A nearest-neighbor Te_As–As_Ga pair in zinc-blende gallium monoarsenide (space group No. 216) (charge 0, spin 1/2, about C3v symmetry, nucleus: Ga with 4 As at 2.44 to 2.45 Å, 7.13 Å from the atom with the most spin, mean of 3 alike) was studied in r2SCAN on HSE06 geometries (remark: rough, as it's sensitive to the k-mesh; the isotropic part lacks core polarization; in a test radical the isotropic part was over 25% off the all-electron value), where its A_iso(⁶⁹Ga) equals 32.0 MHz and its anisotropic part (A∥ − a_iso)/2 of the ⁶⁹Ga hyperfine interaction equals 1.57 MHz.

The Au_Ga defect in wurtzite gallium mononitride (space group No. 186) (charge -1, spin 1/2, about C3v symmetry, nucleus: Ga with 4 N at 1.88 to 1.96 Å, 3.21 Å from the atom with the most spin, mean of 6 alike) was studied in r2SCAN on HSE06 geometries (remark: the isotropic part lacks core polarization; in a test radical the isotropic part was over 25% off the all-electron value), where its A_iso(⁶⁹Ga) equals -5.72 MHz and its anisotropic part (A∥ − a_iso)/2 of the ⁶⁹Ga hyperfine interaction equals 0.36 MHz.

Within r2SCAN on HSE06 geometries, the C_O defect in monoclinic gallium sesquioxide (charge -1, spin 1/2, on the O site with 3 Ga at a mean 1.87 Å, about Cs symmetry, nucleus: Ga with 6 O at 1.94 to 2.12 Å, 3.43 Å from the atom with the most spin) (remark: the isotropic part lacks core polarization; in a test radical the isotropic part was over 25% off the all-electron value) is found to have an A_iso(⁶⁹Ga) of -6.47 MHz and an anisotropic part (A∥ − a_iso)/2 of the ⁶⁹Ga hyperfine interaction of 0.33 MHz.

N on P's site next to S on P's site in zinc-blende GaP (space group F-43m) (charge 0, spin 1/2, about Cs symmetry, nucleus: Ga with 3 P at 2.34 to 2.35 Å and 1 S at 2.40 Å, 4.31 Å from the atom with the most spin) was studied in r2SCAN on HSE06 geometries (remark: this charge is never the stable one; the isotropic part lacks core polarization; in a test radical the isotropic part was over 25% off the all-electron value), where its A_iso(⁶⁹Ga) equals 204 MHz and its anisotropic part (A∥ − a_iso)/2 of the ⁶⁹Ga hyperfine interaction equals 7.76 MHz.